Computed values

C7H6ClFN2S [P-1, no. 2]; r²SCAN+rVV10; mean Bader basin volume V_Bader of C: 9.5 Å^3; mean Bader basin volume V_Bader of H: 4.6 Å^3; mean Bader basin volume V_Bader of N: 14.9 Å^3; mean Bader basin volume V_Bader of S: 31.7 Å^3; mean Bader basin volume V_Bader of Cl: 29.6 Å^3; mean Bader basin volume V_Bader of F: 16.2 Å^3
YMo2SiC [Cmcm]; DFT (r2SCAN); Y 4d PDOS at EF (states/eV/Y atom): 0.30; Mo 4d PDOS at EF (states/eV/Mo atom): 0.73; Si 3p PDOS at EF (states/eV/Si atom): 0.14; C 2p PDOS at EF (states/eV/C atom): 0.17
SrMgAsBr [R-3m]; r²SCAN+rVV10; principal EFG component Vzz at the Br site: -0.87 ×10²¹ V/m²; bromine electric field gradient (EFG) asymmetry parameter: 0.00; Br quadrupolar coupling constant CQ (absolute value): 6.49 MHz; highest Br NQR frequency: 3.25 MHz
Ba8PdSn2 [C2/m]; DFT (r2SCAN); distance between the nearest barium and palladium atoms: 3.42 Å; distance between the nearest barium and tin atoms: 3.54 Å